At the HSE06 ΔSCF on r²SCAN+rVV10 geometries level, a surface Hf atom (bonded to 6 O and H; 1.6 Å below the adsorbate-free surface's top heavy atom; one of 2 alike) beside intact adsorbed SiH4 on hydroxylated m-HfO$_2$($\bar{1}$11) slab with 2.3 singly coordinated and 2.3 bridge-bonded OH groups per nm² of surface (0.76 nm⁻² coverage) (remark: its lab check passed, but had no case like this; less sure for a transition metal in a compound) shows a Hf 4f7/2 core-level shift with respect to the substrate line of 0.07 eV.